Computed values

- a-In2O3–Al2O3–Ga2O3–SnO2 (31.6 mol% In2O3, 22.8 mol% Al2O3, 21.1 mol% Ga2O3, 24.6 mol% SnO2): DFT-r2SCAN (remark: a learned potential made the glass) static dielectric constant 13.1
- a-Nb2O5–La2O3 (57 mol% Nb2O5, 43 mol% La2O3): DFT-r2SCAN (remark: a learned potential made the glass) static dielectric constant 22.0
- a-Al2O3–Ta2O5–La2O3–SiO2 (50.5 mol% Al2O3, 23.4 mol% Ta2O5, 13.1 mol% La2O3, 13.1 mol% SiO2): DFT-r2SCAN (remark: a learned potential made the glass) static dielectric constant 11.5
- amorphous Si62B27Ca11 oxynitride with 19% N: DFT-r2SCAN (remark: a learned potential made the glass) static dielectric constant 5.53
- a-Al0.7Si0.14Hf0.09La0.07O1.26N0.24: DFT-r2SCAN (remark: a learned potential made the glass) static dielectric constant 10.6
- a-HfO2-Ta2O5-SiO2 (molar ratio 89:4.7:6.3): DFT-r2SCAN (remark: a learned potential made the glass) static dielectric constant 18.8
- a-HfO2-SiO2 (molar ratio 61:39): DFT-r2SCAN (remark: a learned potential made the glass) static dielectric constant 12.3
- a-HfO2-ZrO2-SiO2 (molar ratio 51:29:20): DFT-r2SCAN (remark: a learned potential made the glass) static dielectric constant 15.4
- amorphous Si67Ca33 oxynitride with 18% N: DFT-r2SCAN (remark: a learned potential made the glass) static dielectric constant 7.98
- a-Hf0.77Zr0.09Si0.08Al0.06O1.38N0.39: DFT-r2SCAN (remark: a learned potential made the glass) static dielectric constant 20.3
- a-Al2O3–HfO2–ZrO2–SiO2 (22.7 mol% Al2O3, 31.9 mol% HfO2, 25.8 mol% ZrO2, 19.6 mol% SiO2): DFT-r2SCAN (remark: a learned potential made the glass) static dielectric constant 12.6
- a-SnO2–In2O3–Al2O3–ZnO (58.6 mol% SnO2, 17.2 mol% In2O3, 10.2 mol% Al2O3, 14 mol% ZnO): DFT-r2SCAN (remark: a learned potential made the glass) static dielectric constant 14.9
- a-B35H27N10Si28 (mass density 2.365 g cm⁻³): DFT-r2SCAN (remark: a learned potential made the glass) static dielectric constant 12.9
- amorphous Ta36Ba25Si24Zr15 oxide: DFT-r2SCAN (remark: a learned potential made the glass) static dielectric constant 13.9
- a-Se57Ge38In5: DFT-r2SCAN (remark: a learned potential made the glass) static dielectric constant 16.8
- amorphous Zn67Ge17Ga16 oxide: DFT-r2SCAN (remark: a learned potential made the glass) static dielectric constant 11.8